First-principles data

crystal, symmetry, case, theory, remark, specific surface energy [J/m^2], experimental value
GaRu2W, "P4/mmm, no. 123", "(110) face, slab thickness = 8.4 Å", DFT-PBEsol, -, 2.48, -
AlRh2Ti, "I4/mmm, no. 139", "(100) face, slab thickness = 6.2 Å", DFT-PBEsol, -, 2.43, -
Zn2NiPt6, "Fmmm, no. 69", "(001) face, slab thickness = 11.7 Å", DFT-HSE06, doubtful: it includes the strain energy of another functional's geometry, 1.86, -
Cu3GeO4, "Pmn21, no. 31", "(110) face, slab thickness = 8.3 Å", HSE12, doubtful: it includes the strain energy of another functional's geometry, 0.64, -
NbAu2Zn3, P4/mmm, "(101) surface, 8.3 Å film", SOGGA, doubtful: it includes the strain energy of another functional's geometry, 1.71, -
AuIrTi4, "P4/mmm, no. 123", "(110) face, slab thickness = 8.6 Å", DFT-HSE06, doubtful: it includes the strain energy of another functional's geometry, 2.24, -
PdY2As2, "P63mc, no. 186", "(10-10) face, slab thickness = 7.4 Å", DFT-HSE06, doubtful: it includes the strain energy of another functional's geometry, 1.60, -
RaWF6, R-3m, "(11-20) surface, 7.6 Å film", r2SCAN+SOC, -, 0.24, -
MnTa4, "I4/m, no. 87", "(100) face, slab thickness = 10.8 Å", PET-OMat-S (machine-learned potential), -, 2.59, -
MoTi, "Pmmn, no. 59", "(010) face, slab thickness = 7.9 Å", DFT-r2SCAN, -, 2.65, -
Fe2Co3Ga, P-3m1, "(10-10) surface, 10.3 Å film", DFT-r2SCAN, -, 2.65, -
Zn2Au2Pd, "R-3m, no. 166", "(10-11) face, slab thickness = 10.8 Å", HISS, doubtful: it includes the strain energy of another functional's geometry, 1.25, -
NiAs-type NbS, P63/mmc, "(11-20) surface, 4.9 Å film", DFT-PBEsol, -, 1.39, -
GaPt2Mg4Ge, "P-6m2, no. 187", "(11-20) face, slab thickness = 8.7 Å", DFT-HSE06, doubtful: it includes the strain energy of another functional's geometry, 1.17, -
Ni2Fe, "Cmcm, no. 63", "(001) face, slab thickness = 5.2 Å", HISS, doubtful: it includes the strain energy of another functional's geometry, 1.53, -
BiAgOSe, "P4/nmm, no. 129", "(101) face, slab thickness = 3.7 Å", DFT-HSE06, -, 0.35, -
Ir8W, "I4/mmm, no. 139", "(001) face, slab thickness = 3.8 Å", PET-MAD-S 1.6 (machine-learned potential), -, 3.05, -
SnPt2Y2, "P4/mbm, no. 127", "(100) face, slab thickness = 11.4 Å", HISS+SOC, doubtful: it includes the strain energy of another functional's geometry, 1.46, -
Au2ZrMg3, "Pmc21, no. 26", "(110) face, slab thickness = 12.1 Å", DFT-PBEsol, -, 1.33, -
Zr8N2O3, "C2/m, no. 12", "(110) face, slab thickness = 11.0 Å", vdW-DF-cx, doubtful: it includes the strain energy of another functional's geometry, 2.37, -
HfGaAl, P4/nmm, "(001) surface, 14.0 Å film", DFT-PBEsol, -, 1.72, -
alpha-Fe2O3, R-3c, "(11-20) surface, 7.0 Å film", DFT-PBEsol, "doubtful: the cells may be in different spin or electronic states, so their differences needn't come from the stated change", 1.36, "Fe2O3 (haematite, R-3c): mean surface energy 1.357 J/m² (surface free energy in vacuo)"
ZnCaO2, "Pnma, no. 62", "(001) face, slab thickness = 5.3 Å", TM, doubtful: it includes the strain energy of another functional's geometry, 1.23, -
AlNi2Mg, "Fm-3m, no. 225", "(110) face, slab thickness = 10.3 Å", DFT (LDA), doubtful: it includes the strain energy of another functional's geometry, 1.86, -